First-principles data

With r2SCAN+rVV10, we obtain for InGaZnO$_4$ (amorphous, initially bare) after O → S substitution at 0.9 nm⁻² (1.16 nm² cell) (remark: from a provisional projection; one patch of a glass that a learned potential made) a mean ICOHP for S-Zn pairs where the added S binds to 3 Zn of -2.63 eV and an avg. S-Zn bond order from ICOBI, added S on 3 Zn of 0.44.